DFT results

According to DFT-HSE06, interstitial Cu at the Σ13 (510)[001] symmetric tilt grain boundary in diamond-cubic Si (q = +1, 1 solute atom per 1.51 nm²) (remark: not checked against measurements; no finite-size charge correction) has a lowest segregation energy, referenced to an interstitial site in bulk Si (negative values favour segregation) of -0.40 eV.